We ran r2SCAN+rVV10 on acetylacetone (enol) adsorbed on hydroxylated wurtzite ZnO(0001), with 5.6 bridging OH per nm² (coverage 0.92 per nm², intact) (remark: the slab has an unscreened polarization field; at best metastable, as a reacted form is lower in r2SCAN+rVV10; a bond of the surface opens) and found that its shortest bond from adsorbate C to surface Zn is 2.12 Å, its shortest bond from adsorbate O to surface Zn is 2.08 Å, its shortest bond from adsorbate C to surface O is 1.36 Å, its shortest hydrogen bond (O-H···O, from the surface's H to the acceptor) is 1.98 Å, its largest change in C-O bond length on adsorption is 0.180 Å and its largest change in C-C bond length on adsorption is 0.161 Å.